## single Cu adatom on Mo(110) with Ti in a quarter of its top layer
r2SCAN+rVV10 results
remark: the added element's arrangement is assumed
distance to the nearest Mo atom (at the easiest hop's saddle): 2.44 Å
height above the clean surface's outermost atom (at the easiest hop's saddle): 1.96 Å
Bader charge (at the easiest hop's saddle): -0.34 e
magnitude of its Hirshfeld spin moment (at the easiest hop's saddle): 0.00 μB

## amorphous InGaZnO4 of low density (4.75 g/cm³), random O atom, defect-free
r2SCAN with half a core hole results
remark: such values missed their lab check; a learned potential made the glass
scatter (1σ) of the centroid of the O K-edge absorption (over 32 sites): 0.24 eV
centroid of the O K-edge absorption (over 528 to 548 eV, with 1 eV broadening, calibrated to ZnO's measured peak, mean over the 4 sites where it's bonded to 2 Ga and 1 Zn): 538.99 eV
centroid of the O K-edge absorption (over 528 to 548 eV, with 1 eV broadening, calibrated to ZnO's measured peak, mean over the 5 sites where it's bonded to 2 In and 1 Ga): 538.81 eV
centroid of the O K-edge absorption (over 528 to 548 eV, with 1 eV broadening, calibrated to ZnO's measured peak, mean over the 4 sites where it's bonded to 1 In and 2 Ga): 538.93 eV
centroid of the O K-edge absorption (over 528 to 548 eV, with 1 eV broadening, calibrated to ZnO's measured peak, mean over the 8 sites where it's bonded to 1 In, 1 Ga and 1 Zn): 538.93 eV
centroid of the O K-edge absorption (over 528 to 548 eV, with 1 eV broadening, calibrated to ZnO's measured peak, mean over the 3 sites where it's bonded to 1 In and 2 Zn): 538.75 eV

## formation of [Ge(C4H4O6)(OH)2(H2O)] and H2O from [Ge(OH)4] and C4H6O6 in aqueous solution, ligand, in any protonation state: L-tartrate
ωB97M-V/C-PCM//B3LYP-D4 with no outer waters results
remark: not checked against measurements, and ωB97M-V/SMD's mean absolute error on binding constants is 8.1 log units
log10 of the equilibrium constant at 25 °C: -1.5

## OH-terminated amorphous HfO2 (6.7 OH nm⁻²), inhibitor layer of ethanethiol (bound by EtSH + OH* → C2H5S* + H2O), 1.19 nm² cell
rev-vdW-DF2//r2SCAN+rVV10 results
remark: r2SCAN+rVV10 missed its lab check on layers' densities and losses; one patch of a glass that a learned potential made
reaction energy per added molecule (from 0 to 0.8 per nm²): 0.06 eV
reaction energy per added molecule (from 0.8 to 1.7 per nm²): 0.05 eV
reaction energy per added molecule (from 1.7 to 2.5 per nm²): -0.13 eV
reaction energy per added molecule (from 2.5 to 3.3 per nm²): 0.19 eV
reaction energy per added molecule (from 3.3 to 4.2 per nm²): 0.56 eV